Calculated properties

When tetragonal Y₂BeC₂ in I4/mmm is calculated with r2SCAN, the E_form is -0.40 eV per atom.
We ran r2SCAN+rVV10 on tetragonal Tl₂TeBr₆ in P4/mnc and found that its theoretical density is 5.79 g cm⁻³, its energy above the lowest-energy combination of other phases is -37 meV/atom and its cohesive energy Ec is 2.47 eV per atom.
We ran r2SCAN on MoCrB8 in P2/m and found that its E_form is -0.20 eV per atom.
We ran r2SCAN on NiV2S4 in C2/m and found that its maximum local magnetic moment is 1.57 μB, its magnetic polarization J is 0.21 T and its abs(P(EF)) is 100 %.
When rutile PtO₂ is calculated with r2SCAN+rVV10, the total magnetic moment per atom is 0.00 μB per atom.
We ran r2SCAN+rVV10 on orthorhombic Li₂S in Pnma and found that its theoretical density is 1.79 g cm⁻³, its energy above the lowest-energy combination of other phases is 56 meV/atom and its cohesive energy Ec is 3.56 eV per atom. In the lab, Li2S (Fm-3m) shows a density of 1.66 g/cm³ (given as specific gravity) and a cohesive energy of 247.9 kcal/mol, or 3.583 eV per atom (experimental atomization energy per formula unit).
When rhombohedral TlIO₃ in R3m is calculated with evGW0 from PBE, the minimum direct band gap (evGW0) is 4.31 eV.
We ran PBE on rhombohedral BaNi₂V₂O₈ in R3̄ and found that its theoretical density is 4.74 g cm⁻³, its energy above the lowest-energy combination of other phases is 36 meV/atom and its cohesive energy Ec is 5.68 eV per atom.